| Formula | Symmetry | Case | Theory | Remark | Result |
|---|---|---|---|---|---|
| a-Ta2O5 (4.7 OH/nm²) | - | MoCl5 adsorbed on a full inhibitor layer of (dimethylamino)trimethylsilane (bound by SiMe3(NMe2) + H* → SiC3H9* + C2H7N; 3.9 per nm²), A = 1.27 nm² per cell | transition-state theory on optB88-vdW//r²SCAN+rVV10 | not checked against measurements; one patch of a glass that a learned potential made; the slab has a lower form; with estimated vibrations | decadic logarithm of the molecular desorption rate constant in s⁻¹ at 250 °C 11.1; decadic logarithm of the molecular desorption rate constant in s⁻¹ at 400 °C 12.3; decadic logarithm of the molecular desorption rate constant in s⁻¹ at 550 °C 13.1 |
| glassy InGaZnO4 | - | O atom (bonded to 1 In, 1 Ga and 2 Zn; 3.24 Å from the defect) at interstitial H (charge -1; as H on metal; nearest metals Zn at 1.6 Å, In at 1.9 Å, Zn at 2.6 Å, Ga at 3.0 Å and In at 3.3 Å) | HSE06 on r²SCAN geometries | such values missed their lab check; a learned potential made the glass; usually not the lowest form at this charge | oxygen-17 quadrupolar coupling C_Q -3.63 MHz |
| monoclinic HfO2 | - | Al_Hf–H_i, charge +1, spin 1/2, about C1 symmetry, nucleus: Hf with 7 O at 2.02 to 2.25 Å, 2.2 Å from the atom with the most spin | r²SCAN on HSE06 geometries | a lower, rearranged state exists | spin density integrated over the atom's Voronoi cell -0.007 electrons |
| scission of surface-bound CHCHCHCCHCH into surface-bound CHCHCCH and C2H2 on Ru(10-11) | - | - | optB88-vdW//rev-vdW-DF2 | the same calculation in rev-vdW-DF2 missed its lab check | reaction barrier measured from the adsorbed reactant 0.67 eV |
| copper at the coincidence-lattice interface of iridium (111) with the oxygen-terminated (0001) face of α-quartz SiO2 | - | solute coverage 1 atom per 0.83 nm², 13:4 coincidence cell, 13.9° rotation, SiO2 strained -0.4% and -0.4% | DFT (r2SCAN) | not checked against measurements; an idealized interface, with no sites tried inside the SiO2; the partner has distorted; the fracture surfaces are metastable; the bare oxygen-rich face may have a lower form | free-surface segregation energy of a solute from a substitutional site in bulk Ir to the Ir fracture surface (negative if bound) -0.40 eV |
| amorphous In-Ga-Zn oxide (In:Ga:Zn = 2:1:3) | - | O atom (bonded to 1 In and 3 Zn at 1.94 to 2.12 Å), defect-free, quenched sample 1 | DFT (r2SCAN) | such values missed their lab check; a learned potential made the glass | oxygen-17 quadrupolar coupling C_Q 3.79 MHz; EFG asymmetry parameter η 0.71 |
| gas-phase ligand-exchange reaction MoO2Cl2 + AlH(CH3)2 → MoH(O)2Cl + Al(CH3)2Cl | - | - | PW6B95-D3(BJ)//ωB97X-D3(BJ) | not checked against measurements; the saddle lies below the separated products | enthalpy of activation at 298 K (singlet pathway, from separated reactants) -86.4 kJ mol⁻¹ |
| an O vacancy in amorphous In2O3 | - | mean over sites, Fermi level at the conduction band minimum, against ½O2 | hybrid DFT (HSE06) | a learned potential made the glass; not checked against measurements; some of its traps are shallow in r2SCAN, and may ionise in a larger cell | defect formation energy E^f[X^q] for q = 0 3.22 eV |
| the reaction Mo(N(CH3)2)* → Mo* + N(CH3)2* on Mo(111) | - | - | harmonic transition-state theory on r²SCAN+rVV10//rev-vdW-DF2 | the same calculation in rev-vdW-DF2 missed its lab check on barriers | log10 kf(200 °C) in s⁻¹ 1.8; log10 kf(300 °C) in s⁻¹ 3.7; log10 kf(400 °C) in s⁻¹ 5.1; lg(k_rev/s⁻¹) at 300 °C, site-normalised, unit coverages 5.2 |
| wurtzite-type AlN containing Zr at 6.25% of cation sites and charge-balancing cation vacancies at 2.08% of cation sites | - | zero external stress, random alloy modelled by one Al44Zr3N48 SQS | DFT (r2SCAN) | not checked against measurements | unit-cell parameter a 3.153 Å; unit-cell parameter c 4.965 Å |
| otherwise uncovered Si0.5Ge0.5(001)-2×1, commensurate with the silicon lattice at −2.0% strain | - | reaction SiH2Cl* → SiH2* + Cl* (decomposition of an adsorbed fragment; the group's Cl moves to a surface Si atom that is three or more bonds from its site, and its Si atom bonds to a surface Ge atom that is two bonds from its site) at the two atoms of one dimer (Si-SiH2Cl and Si-Cl), A = 2.36 nm² per surface cell | r²SCAN+rVV10 | this method missed its lab check on barriers; a state with two lone dangling bonds may have a lower, spin-polarized form; one random arrangement of the alloy; the reference surface relaxed to a lower form | activation energy 0.85 eV; reverse barrier height Eb,rev 1.07 eV |
| CuAl2 | I4/mcm | B on Cu's site | LAK + defect scattering theory | not checked against measurements | direction-averaged residual resistivity per atomic percent in the dilute limit 3.20 μΩ cm per at.% |
| RuAl | Pm-3m | free-standing 0.44 nm diameter [111] nanowire, 6 atoms per repeat, as Al3Ru3 | DFT (r2SCAN) | not checked against measurements; magnetic here, unlike the bulk, perhaps spuriously | energy per atom relative to the bulk crystal at 0 K 2.020 eV per atom; energy relative to bulk, normalised to the nominal surface area (T = 0 K) 2.70 J/m^2 |
| gas-phase ion-pair formation e⁻ + TaMeCl2 → TaCl2⁺ + CH3⁻ + e⁻ | - | - | r²SCAN-D4//ωB97X-D3(BJ) | not checked against measurements; a ground state's spin is unsure | thermochemical threshold at 0 K 10.75 eV |
| a 2-atom Ir cluster on bare AlN(10-10) | - | lowest form found, unreacted with the surface | DFT-PBEsol | the same calculation in r2SCAN+rVV10 missed its lab check | per-atom dissociation energy of the supported cluster into isolated adatoms 1.00 eV; binding energy of one atom to the rest of the adsorbed cluster, relative to an isolated adatom (positive if bound) 2.00 eV; energy per atom relative to the bulk metal 2.86 eV; cohesive energy per atom of the adsorbed cluster, including its bonding to the surface, vs. free atoms (positive = bound) 5.52 eV |
| V3Ga2N | P4132 | r2SCAN structure | PBEsol + Boltzmann transport with a constant relaxation time | the same calculation in r2SCAN missed its lab check on Hall coefficients for a constant mean free path; a lower, magnetic state may exist; the mean Hall coefficient's sign depends on the scattering that is assumed | ordinary low-field Hall coefficient RH at 295 K (negative for electrons) -9.15 ×10⁻¹⁰ m³/C |
| a 2-atom Pt cluster on monolayer WS2 | - | lowest form found, unreacted with the surface | HSE06+D3(BJ)//r²SCAN+rVV10 | the same calculation in r2SCAN+rVV10 missed its lab check | per-atom dissociation energy of the supported cluster into isolated adatoms 0.21 eV; binding energy of one atom to the rest of the adsorbed cluster, relative to an isolated adatom (positive if bound) 0.41 eV; cohesive energy per atom of the adsorbed cluster, including its bonding to the surface, vs. free atoms (positive = bound) 2.93 eV |
| GeSi3 | P-4m2 | Au on Ge's site, an ordered alloy | DD-RSH-CAM | spin-orbit coupling matters here, and is left out; less sure for a partly filled d or f shell; this method missed its lab check | (+1/0) defect level above the top of the valence band 0.31 eV; donor ionization energy (+1/0) 0.59 eV; acceptor ionization energy (0/−1) 0.56 eV; (0/−1) defect level below the bottom of the conduction band 0.33 eV |
| gas-phase reaction BH2(NEtMe) → BH2(NHMe) + C2H4 | - | - | r²SCAN-D4//PBE0-D3(BJ) | not checked against measurements | enthalpy change of the reaction at 298 K 85.5 kJ mol⁻¹ |
| Mg/Si co-substituted wurtzite AlN with cation-site fractions of 4.17% Mg and 4.17% Si | - | zero external stress, random alloy modelled by one Al44Mg2Si2N48 SQS | DFT (LDA) | - | ε11^S (static, ⊥ c) 8.12; static dielectric tensor component ε33 at fixed strain 9.58 |
| tetragonal polymorph of ZrO2 (P42/nmc) with 12.5% of its cation sites taken by Ga and 12.5% by Nb | - | zero external stress, random alloy modelled by one Zr24Ga4Nb4O64 SQS | DFT-PBEsol | not checked against measurements; the tetragonal cell is distorted, and is tetragonal only on average; the cell is held, and may deform if free | one third of the trace of the optical dielectric tensor 5.62 |
| BPSG with an atomic ratio B:P:Si = 3:2:14 (modeled as Si28B6P4O75) | - | one Ar atom | transition-state theory on r²SCAN+rVV10 | not checked against measurements; the glass is a bond-switching model; uncertain by an order of magnitude or more; a real film may be far more permeable | 5-cell median of log₁₀ permeability at 25 °C in the dilute limit, with permeability in mol·m/(m²·s·Pa) -30.9; 5-cell median of log₁₀ permeability at 200 °C in the dilute limit, with permeability in mol·m/(m²·s·Pa) -24.6; 5-cell median of log₁₀ permeability at 400 °C in the dilute limit, with permeability in mol·m/(m²·s·Pa) -21.4; 5-cell median of log₁₀ permeability at 900 °C in the dilute limit, with permeability in mol·m/(m²·s·Pa) -18.2 |
| gas-phase reaction GeH3(OEt) → GeH3 + OEt | - | - | r²SCAN-D4//PBE0-D3(BJ) | not checked against measurements | bond dissociation enthalpy at 298 K 335.2 kJ mol⁻¹ |
| missing Si atom close to the HfO2/Si(001) heterointerface | - | on the Si side, 8.5 Å from interface 1 (HfO2 on the top (001) face of Si), site with 4 Si nearest neighbors | DFT (r2SCAN) | one site in one model; the same calculation in HSE06 missed its lab check | +1/0 CTL with respect to the VBM of Si 0.08 eV |
| Ir(111) (clean surface) | - | ordered monolayer of the phosphonic acid C8H19O3P (R-PO(OH)2 → RPO3H* + ½ H2, R = octyl), molecules packed at 5.24 per nm², 1 to a cell | rev-vdW-DF2 | this kind of calculation missed its lab check; such tilts were far too large | chain tilt angle from the surface normal 20 deg |
| alpha-Ga2O3 | R-3c, No. 167 | Co_i defect | DD-RSH-CAM | a lower state may be missing; this method missed its lab check on levels | ZPL (e⁻ capture at q = +3) 3.83 eV; dFC (electron capture, initial charge state +3) 1.11 eV; mean phonon energy Eph for capture of an electron by the +3 charge state 74 meV; Huang–Rhys factor S (lower bound, electron capture, q = +3) 15.0; classical ΔEb for nonradiative electron capture at charge +3 1.66 eV; peak photon energy emitted if electron capture by the +3 charge state is radiative 2.72 eV |
| oxygen vacancy in TiN(001)/m-HfO2(010)/TiN(001) stack (+7.5 O/nm²) | - | monoclinic HfO2 region, 4.1 Å away from the last atomic plane of the electrode at interface 1, bonded to 3×Hf, 9.4×10¹³ cm⁻² | DFT (r2SCAN) | one site in one model; the defect moves or rebonds away from this site; includes another atom's leaving its site; only metastable here | Bader electron transfer from the defect to the electrode 1.00; shortest Hf-Hf distance across the vacancy 3.25 Å |
| Σ27 (552)[1-10] symmetric tilt grain boundary in bcc Nb | - | - | DFT (r2SCAN) | - | minimum Nb-Nb separation 2.54 Å |
| amorphous SiO2 with 4.1 OH per nm² | - | MoO2Cl2 adsorbed on a full inhibitor layer of CF3COOH (bound by CF3COOH + OH* → C2O2F3* + H2O; 3.4 per nm²), 1.45 nm² cell | transition-state theory on optB88-vdW//r²SCAN+rVV10 | not checked against measurements; one patch of a glass that a learned potential made; the slab has a lower form; with estimated vibrations | decadic logarithm of the molecular desorption rate constant in s⁻¹ at 250 °C 12.7 |
| zinc-blende BP | - | In_B defect, neutral charge state, defect density 1×10²⁰ cm⁻³ | PBEsol (partly with r²SCAN force constants) + T-matrix and Boltzmann transport | the same calculation in r2SCAN missed its lab check; from a small supercell, whose images affect the defect strongly | average inverse phonon lifetime due to defects at 1.5 THz 0.74 ns⁻¹; average inverse phonon lifetime due to defects at 2 THz 3.8 ns⁻¹; average inverse phonon lifetime due to defects at 3 THz 390 ns⁻¹; average inverse phonon lifetime due to defects at 4 THz 100 ns⁻¹; average inverse phonon lifetime due to defects at 6 THz 67 ns⁻¹; average inverse phonon lifetime due to defects at 8 THz 110 ns⁻¹ |
| In in place of one Si atom in the top plane of the Si-terminated NbSi2(10-12) surface | - | - | rev-vdW-DF2 | this method missed its lab check on pure metals | In-on-Si defect formation energy E_f (chemical potentials: gas-phase InH3 − 3/2 H2 for In, elemental solid for Si) -1.59 eV; energy of the impurity at this site relative to the same kind of site 4.1 Å deep (negative means more stable here) -1.35 eV |
| the gas-phase oxidative addition Ru(CO)3 + CH3OH → RuH(CH3O)(CO)3 | - | - | ωB97X-D3(BJ) | - | charge on the ruthenium centre in the product by Hirshfeld partitioning 0.30 e |